compound, method, result
O_ads on Pd(111) covered with one monolayer of Mo, "r2SCAN (our DFT code, cutoff ev: 600, free layers: 3, k points: 16, layers: 7)", oxygen adsorption energy (θ = 1/4 ML) -4.20 eV
O_ads on Ir/Re(0001) capped with one monolayer of Tc, the mean of r2SCAN and BEEF-vdW, oxygen adsorption energy (θ = 1/4 ML) -3.88 eV; work-function change Δφ at 1/4 monolayer -0.03 eV; energy to exchange the top two layers with adsorbed oxygen 0.74 eV atom⁻¹
oxygen on two atomic layers of platinum supported on the (111) face of palladium (strain +1%), the mean of r2SCAN and BEEF-vdW, oxygen adsorption energy (θ = 1/4 ML) -1.16 eV; adsorption energy E_ads of the O added between 1/4 and 1/2 ML -0.59 eV; differential adsorption energy of oxygen on going from 1/2 to 1 monolayer 0.49 eV; work-function change Δφ at 1/4 monolayer 0.16 eV; perpendicular O vibrational frequency at 1/4 ML 463 1/cm; energy to exchange the top two layers with adsorbed oxygen 0.00 eV atom⁻¹
oxygen on +4.2%-strained Ir_ML/Pd/Cu(111), "r2SCAN (VASP, free layers: 2, k points: 12, layers: 6)", oxygen adsorption energy (θ = 1/4 ML) -2.17 eV; work-function change Δφ at 1/4 monolayer 0.25 eV
oxygen on Sc(0001) at -2% strain, "r2SCAN (our DFT code, four layers)", oxygen adsorption energy (θ = 1/4 ML) -6.73 eV
oxygen on the (0001) face of rhenium subjected to -3% strain, "BEEF-vdW (VASP, free layers: 3, k points: 12, layers: 6)", oxygen adsorption energy (θ = 1/4 ML) -3.16 eV; adsorption energy E_ads of the O added between 1/4 and 1/2 ML -3.10 eV; differential adsorption energy of oxygen on going from 1/2 to 1 monolayer -2.71 eV
oxygen on the (111) face of copper subjected to +9% strain, "RPA (VASP, free layers: 2, k points: 12, layers: 4)", oxygen adsorption energy (θ = 1/4 ML) -2.10 eV; adsorption energy E_ads of the O added between 1/4 and 1/2 ML -0.87 eV
O_ads on Os/Ru(0001) capped with one monolayer of Rh, the mean of r2SCAN and BEEF-vdW, oxygen adsorption energy (θ = 1/4 ML) -1.83 eV; adsorption energy E_ads of the O added between 1/4 and 1/2 ML -1.17 eV; differential adsorption energy of oxygen on going from 1/2 to 1 monolayer -0.37 eV; work-function change Δφ at 1/4 monolayer 0.87 eV; perpendicular O vibrational frequency at 1/4 ML 477 1/cm; energy to exchange the top two layers with adsorbed oxygen 0.082 eV atom⁻¹
atomic oxygen on the Tc monolayer supported on Pt(111) at a strain of -3%, "r2SCAN (VASP, four layers)", oxygen adsorption energy (θ = 1/4 ML) -3.67 eV; perpendicular O vibrational frequency at 1/4 ML 508 1/cm
atomic oxygen on the Ru monolayer supported on Re(0001) at a strain of +1.5%, "r2SCAN (our DFT code, free layers: 2, k points: 12, layers: 4)", oxygen adsorption energy (θ = 1/4 ML) -3.17 eV
O/Fe(110) adsorption system, the mean of r2SCAN and BEEF-vdW, oxygen adsorption energy (θ = 1/4 ML) -3.41 eV; adsorption energy E_ads of the O added between 1/4 and 1/2 ML -2.25 eV; differential adsorption energy of oxygen on going from 1/2 to 1 monolayer -1.33 eV; work-function change Δφ at 1/4 monolayer 0.50 eV; perpendicular O vibrational frequency at 1/4 ML 477 1/cm; energy to exchange the top two layers with adsorbed oxygen 0.00 eV atom⁻¹
O/Rh/Rh/Ru(0001), "r2SCAN (our DFT code, free layers: 2, k points: 12, layers: 4)", oxygen adsorption energy (θ = 1/4 ML) -2.29 eV; adsorption energy E_ads of the O added between 1/4 and 1/2 ML -1.53 eV
O/Os(0001) adsorption system, RPA (GPAW), oxygen adsorption energy (θ = 1/4 ML) -2.49 eV; adsorption energy E_ads of the O added between 1/4 and 1/2 ML -2.25 eV; differential adsorption energy of oxygen on going from 1/2 to 1 monolayer -1.51 eV
oxygen adlayer on an Al(111) slab at -3% strain with the second metal layer replaced by Zn, the mean of r2SCAN and BEEF-vdW, oxygen adsorption energy (θ = 1/4 ML) -4.43 eV; adsorption energy E_ads of the O added between 1/4 and 1/2 ML -4.67 eV; energy to exchange the top two layers with adsorbed oxygen 1.1 eV atom⁻¹
atomic oxygen on the Tc monolayer supported on Pd(111) at a strain of +2%, the mean of r2SCAN and BEEF-vdW, oxygen adsorption energy (θ = 1/4 ML) -4.10 eV; adsorption energy E_ads of the O added between 1/4 and 1/2 ML -3.56 eV; differential adsorption energy of oxygen on going from 1/2 to 1 monolayer -3.08 eV; work-function change Δφ at 1/4 monolayer -0.06 eV; perpendicular O vibrational frequency at 1/4 ML 429 1/cm; energy to exchange the top two layers with adsorbed oxygen 0.71 eV atom⁻¹
O_ads on Pt/Pd(111) capped with one monolayer of Ir, HSE06 (VASP), oxygen adsorption energy (θ = 1/4 ML) -2.05 eV; work-function change Δφ at 1/4 monolayer 0.17 eV